DFT results

gas-phase silyl group transfer between MoCl5 and SiHCl3 producing Mo(SiCl3)Cl4 and HCl
functional: r²SCAN-D4//ωB97X-D3(BJ)
remark: not checked against measurements
enthalpy of activation at 298 K (doublet pathway, from separated reactants): 97.8 kJ mol⁻¹

h-boron nitride, carbon interstitial
functional: HSE06 hybrid DFT
remark: a lower state may be missing; this method missed its lab check on levels
zero-phonon energy for electron capture at a centre of charge 0: 3.29 eV
Franck–Condon shift for electron capture at charge 0: 0.56 eV
mean phonon energy ħω for electron capture at q = 0: 133 meV
lower-bound Huang-Rhys factor for capture of an electron by the defect with charge 0: 4.2
classical activation energy for non-radiative electron capture by a centre of charge 0: 3.31 eV
photoluminescence peak energy for radiative recombination of a conduction-band electron with the defect in charge state 0: 2.73 eV

OH-terminated α-cristobalite SiO2(101) with 4.9 single Si-OH groups per nm², band of the bend of OH bonded to Si (the 3rd highest in wavenumber of 3 such; 3 modes per cell) at the reacting site after the step O-H* + Si(nPr)(OMe)3 → O-Si(nPr)(OMe)2* + MeOH, 1.6 nm² cell
functional: r²SCAN+rVV10
remark: such values missed their lab check in r2SCAN+rVV10; the product may have lower forms
intensity-weighted average harmonic wavenumber: 922 cm-1
harmonic vibrational frequency upon H-to-D isotopic substitution: 674 cm-1

non-crystalline In–Ga–Zn oxide with [In]:[Ga]:[Zn] = 4:2:3, H atom (neighbours Zn at 1.74 Å (which has 3 O), Zn at 1.78 Å (3 O), In at 2.27 Å (4 O); nearest O at 2.60 and 2.77 Å) at an O vacancy holding one H (charge -1; as H on metal; the missing O was bonded to 2 In and 2 Zn; nearest metals Zn at 1.8 Å, Zn at 1.9 Å, In at 2.1 Å, In at 2.5 Å and Zn at 3.6 Å)
functional: LAK on r²SCAN geometries
remark: such values missed their lab check, which had only other elements; a learned potential made the glass; it may ionize in a larger cell; metals trap two of the electrons, and in HSE06 such forms are almost never as stable as charge +1
²H quadrupole coupling C_Q (eQV_zz/h): -0.037 MHz
EFG asymmetry parameter η: 0.86

pristine Ru(0001), tricarbonyl(2,3-dimethylbutadiene)ruthenium adsorbed on a full inhibitor layer of butanal (bound by butanal → C4H7O* + ½ H2; 3.8 per nm²), 1.57 nm² cell, gas at 10 Pa
functional: transition-state theory on r²SCAN+rVV10
remark: not checked against measurements; with estimated vibrations
log₁₀ of the equilibrium fractional surface coverage of the undissociated molecule at 250 °C, reactions excluded: -9.5

the reaction MoCl5* → MoCl4* + Cl* on Mo(110) precovered with 23.2 B per nm², 1.12 nm² cell
functional: RPBE//rev-vdW-DF2
remark: an adsorbed state may be short-lived; the saddle is mainly another motion than the bond's breaking; further bonds break past the saddle
reverse activation barrier from the separately adsorbed products: 2.98 eV

the gas-phase reaction TiEt(OMe)3 → TiEt(OMe)2 + OMe
functional: CCSD(T)//PBE0-D3(BJ)
remark: not checked against measurements
reaction enthalpy for bond cleavage at 298 K: 441.4 kJ mol⁻¹

non-crystalline In–Ga–Zn oxide with [In]:[Ga]:[Zn] = 3:2:1, O atom (bonded to 2 In, 1 Ga and 1 Zn at 1.88 to 2.58 Å), defect-free, quenched sample 1
functional: r2SCAN meta-GGA
remark: such values missed their lab check; a learned potential made the glass; the sign means little, as η is near 1
¹⁷O C_Q: 2.56 MHz
EFG asymmetry parameter η: 1

Co(tmeda)Cl adsorbed on Co/Si-terminated CoSi(100) precovered with 16.6 Si per nm², 1.56 nm² cell, tmeda: tetramethylethylenediamine
functional: RPBE//rev-vdW-DF2
remark: the same calculation in rev-vdW-DF2 missed its lab check on clean surfaces; an adsorbed state may be short-lived
formation energy relative to Co(s), CH4(g), NH3(g), HCl(g) and H2(g): 6.11 eV

(111)-oriented CoSi2 with a bare surface ending in the atomic planes Si, Co, Si, Si atom (in Cl5Si2; bonded to 3 Cl and Si) of reacted Si2Cl6 (split into Cl5Si2 (on Co) and Cl (on Co and Si)), coverage 0.91 per nm²
functional: r²SCAN ΔSCF on r²SCAN+rVV10 geometries
remark: its lab check passed, but had no case like this; other products may be lower
Si 2p3/2 binding energy (referenced to the Fermi level, calibrated to one measured line): 101.66 eV
Si 2p3/2 BE shift from the substrate signal: 2.27 eV
Si 2p3/2 core-level shift excluding final-state screening, relative to the same line of the substrate: 1.14 eV
ΔBE_final(Si 2p3/2) vs. substrate peak: 1.13 eV

hydroxylated monoclinic ZrO2(-111) with 4.5 bridging OH nm⁻², reaction O-H* + MoCp2H2 → O-MoH(C5H5)2* + H2 (MoCp2H2 = bis(cyclopentadienyl)dihydridomolybdenum), 1.33 nm² cell, gas at 10 Pa
functional: transition-state theory on HSE06-D3(BJ)//r²SCAN+rVV10
remark: r2SCAN+rVV10 missed its lab check on sticking probabilities; includes a rearrangement of the surface; with estimated vibrations
log10 of net reaction events per site per second at 150 °C, disregarding competing reactions: -12.6
log10 of net reaction events per site per second at 250 °C, disregarding competing reactions: -10.1
log10 of net reaction events per site per second at 350 °C, disregarding competing reactions: -8.6
log10 of net reaction events per site per second at 450 °C, disregarding competing reactions: -7.5

SF6/a-InGaZnO4 with 6.9 surface OH groups per nm², coverage 0.86 per nm², intact
functional: r²SCAN+rVV10
remark: one small patch, and a learned potential made the glass; the surface is metastable, as it has a lower form
surface preparation energy (distortion to the adsorption geometry): 0.00 eV
deformation energy of the adsorbate: 0.01 eV
interaction energy between the deformed adsorbate and the deformed surface: -0.42 eV
ΔEc,nl on adsorption (nonlocal dispersion term): -0.27 eV

gas-phase electron-impact dissociative ionization e + LaOCl → LaO⁺ + Cl + 2e
functional: B2GP-PLYP-D3(BJ)//ωB97X-D3(BJ)
remark: not checked against measurements
reaction threshold energy from thermochemistry at 0 K: 10.19 eV

clean (100) surface of TiN, surface Ti atom (bonded to 5 N, and to C of the adsorbate; 0.2 Å above the adsorbate-free surface's top heavy atom) beside intact adsorbed tricarbonyl(1,3-cyclohexadiene)ruthenium, coverage 0.86 per nm²
functional: PBEsol ΔSCF on r²SCAN+rVV10 geometries
remark: its lab check passed, but had no case like this
Ti 2p3/2 BE shift from the substrate signal: -0.01 eV

gas-phase reaction Ru(EtCp)(dmpd) + Si(OH)(NH2)3 → Ru(OSi(NH2)3)(dmpd) + EtCpH, second reactant: a molecular model of a silanol on nitride; surface modeled: silicon nitride; EtCpH: 1-ethylcyclopentadiene, dmpd: 2,4-dimethylpentadienyl
functional: transition-state theory with Eckart tunneling on PW6B95-D3(BJ)//ωB97X-D3(BJ)
remark: not checked against measurements; another of the model's groups binds in the highest saddle, which may lie too low; part of the path wasn't followed, so the barrier may be higher
log10(k∞/cm³ molecule⁻¹ s⁻¹) at 100 °C: -35.5
log10(k∞/cm³ molecule⁻¹ s⁻¹) at 200 °C: -31.6
log10(k∞/cm³ molecule⁻¹ s⁻¹) at 300 °C: -29.1
log10(k∞/cm³ molecule⁻¹ s⁻¹) at 400 °C: -27.3

Al(CH3)3Br* → Al(CH3)3* + Br* on the Al-terminated Al3Ti(110) surface
functional: rev-vdW-DF2
remark: this method missed its lab check; only an estimate, as no saddle converged
activation energy (Ea) relative to the adsorbed reactant state: 0.22 eV

alpha-tin monoxide, tungsten substitutional on tin, with the pure elements as reservoirs
functional: r²SCAN+rVV10 with HSE06 band edges
remark: an unsure finite-size correction; not checked against measurements
defect formation enthalpy with the Fermi energy at midgap: 2.42 eV
q minimizing the formation energy E_f(q) at EF = Eg/2 above the VBM: 2 e

Y,Nb-codoped polar orthorhombic ZrO2 (Pca2₁) with 3.12% Y and 3.12% Nb on the cation sites, stress-free, one quasi-random Zr30YNbO64 cell, uniform polarization reversal with oxygen crossing the cation planes, through Pbcm
functional: DFT-LDA
remark: the same calculation in r2SCAN+rVV10 missed its lab check; real films switch at far lower fields
Ec (intrinsic, max. path slope, forward): 14.5 MV/cm
intrinsic coercive field from the maximum slope of the switching path, backward: 14.7 MV/cm

gas-phase dissociative ionization e⁻ + SnMe3(NH2) → SnMe3⁺ + NH2 + 2 e⁻
functional: PBE0-D3(BJ)//ωB97X-D3(BJ)
remark: not checked against measurements
reaction threshold energy from thermochemistry at 0 K: 9.48 eV

t-phase HfO2 (space group P42/nmc) with 50 cation% Zr, stress-free, one quasi-random Hf16Zr16O64 cell
functional: HSE06 on r²SCAN+rVV10 geometries
remark: not checked against measurements
HOMO offset relative to the polar orthorhombic Pca2_1 phase, with levels aligned at the anions: -0.20 eV
ΔEC relative to the polar Pca21 phase (aligned at the anions): 0.03 eV

hydroxyl-terminated β-Ga2O3(010), 5.8 terminal OH and 5.8 bridging OH per nm², reaction O-H* + ZrCl4 → O-ZrCl3* + HCl (first ligand exchange), 1.37 nm² cell
functional: transition-state theory on HSE06-D3(BJ)//r²SCAN+rVV10
remark: r2SCAN+rVV10 missed its lab check on barriers; other bonds change too; the products lie above the transition state
log10 of the rate coefficient in s⁻¹ for crossing the barrier out of the adsorbed state at 100 °C: 1.4
log10 of the rate coefficient in s⁻¹ for crossing the barrier out of the adsorbed state at 200 °C: 3.7
log10 of the rate coefficient in s⁻¹ for crossing the barrier out of the adsorbed state at 300 °C: 5.2
log10 of the rate coefficient in s⁻¹ for crossing the barrier out of the adsorbed state at 400 °C: 6.3

c-indium(III) oxide, arsenic substitutional on indium, S6-symmetric In site, charge +2, no free-carrier scattering, 1e20 defects/cm³, 300 K, relaxation-time approximation
functional: PBEsol (partly with r²SCAN force constants) + T-matrix and Boltzmann transport
remark: the same calculation in r2SCAN missed its lab check on dopants that give free carriers; the defect's scattering is probably a little low
frequency below which phonons carry 50% of the heat: 1.4 THz
MFP at the 50% point of the phonon thermal conductivity accumulation function: 130 nm

non-crystalline In–Ga–Zn oxide with [In]:[Ga]:[Zn] = 10:1:1, O atom (neighbours In at 2.06 Å (which has 5 O), In at 2.09 Å (6 O), In at 2.10 Å (5 O)), defect-free, quenched sample 1, 1 eV broadening, energy scale calibrated to ZnO's measured peak
functional: r²SCAN with a full core hole
remark: not checked against measurements; a learned potential made the glass
cross section at the 1st of 4 maxima in the O K-edge NEXAFS spectrum: 0.98 Mb
peak absorption cross section at the oxygen K edge (2nd peak out of 4): 0.68 Mb
O K-edge XANES intensity at the top of peak 3 of 4 (as a cross section): 0.66 Mb
oxygen K-edge X-ray absorption cross section at peak 4 of 4: 0.40 Mb

As dangling bond (backed by one As, one Ga and one In) with added H near the interface of Al2O3 on As-terminated In0.5Ga0.5As(001), 0.9 Å into the In0.5Ga0.5As from interface 1, the upper As-terminated (001) face of In0.5Ga0.5As against Al2O3
functional: HSE06 hybrid DFT
remark: one site in one model; one charge is only metastable; a lower structure may be missing; includes a wider rearrangement of the stack; the defect moves or rebonds away from this site; this method missed its lab check
Fermi level position above the In0.5Ga0.5As VBM where the stable charge state changes between 0 and -2: 0.61 eV

gaseous FeH2(CO)4, name: tetracarbonyldihydridoiron
functional: binary-encounter-Bethe (BEB) theory on Hartree-Fock orbitals with an ωB97M-V threshold
remark: not checked against measurements; Hartree-Fock's electronic state may differ from DFT's
total ionisation cross section σ_ion for 70 eV electrons: 13.1 Å²
total ionisation cross section σ_ion for 100 eV electrons: 13.6 Å²
total ionisation cross section σ_ion for 200 eV electrons: 12.0 Å²
total ionisation cross section σ_ion for 500 eV electrons: 7.74 Å²
total ionisation cross section σ_ion for 1000 eV electrons: 4.89 Å²

zirconium nitride (Fm-3m), tantalum interstitial
functional: PBEsol on r²SCAN geometries
remark: not checked against measurements
solution energy of Ta relative to bulk Ta: 10.80 eV

the gas-phase reaction GeH3(NEtMe) → GeH2(NEtMe) + H
functional: PBE0-D3(BJ)
Ge-H bond distance to the departing ligand in the reactant complex: 1.543 angstrom
total WMBO to the leaving ligand: 0.91
relaxed force constant (1/compliance constant) of the scissile bond: 249 N/m
Σq_Bader over the atoms of the leaving ligand, reactant state: -0.37 e
vertical bond dissociation energy, electronic energy only: 338 kJ mol⁻¹

iridium (Fm-3m), in compression along [110], other stresses relaxed
functional: r2SCAN meta-GGA
length of the most stretched Ir–Ir bond at 0% compressive strain: 2.718 angstrom
length of the most stretched Ir–Ir bond at 0.8% compressive strain: 2.717 angstrom
length of the most stretched Ir–Ir bond at 2% compressive strain: 2.715 angstrom
length of the most stretched Ir–Ir bond at 4% compressive strain: 2.713 angstrom
length of the most stretched Ir–Ir bond at 6% compressive strain: 2.713 angstrom
length of the most stretched Ir–Ir bond at 8% compressive strain: 2.714 angstrom

amorphous SiO2/monolayer MoS2 stack, mean line of the regular O atoms inside the amorphous SiO2 in a stack
functional: r²SCAN ΔSCF on HSE06+D3(BJ) geometries
remark: one small model of the interface
core-level O 1s binding energy (from the valence band maximum of monolayer MoS2, calibrated to one measured line): 531.70 eV

gas-phase electron-impact dissociative ionization e + SiClI2 → SiI2⁺ + Cl + 2e
functional: PBE0-D3(BJ)//ωB97X-D3(BJ)
remark: not checked against measurements
reaction threshold energy from thermochemistry at 0 K: 11.66 eV

gas-phase reaction IrCp(CO)(N2) → IrCp(CO) + N2
functional: ωB97M-V//PBE0-D3(BJ)
remark: not checked against measurements; a ground state's spin is unsure
reaction enthalpy for bond cleavage at 298 K: 118.3 kJ mol⁻¹
ΔG_rxn at 298 K and 1 bar: 72 kJ mol⁻¹
ΔG_rxn at 500 K and 1 bar: 40 kJ mol⁻¹
ΔG_rxn at 700 K and 1 bar: 9 kJ mol⁻¹

cleavage of the Sb(OH)2–O bond in gas-phase SbO(OH)2
functional: CCSD(T)//ωB97X-D3(BJ)
remark: not checked against measurements
0 K bond dissociation energy: 3.24 eV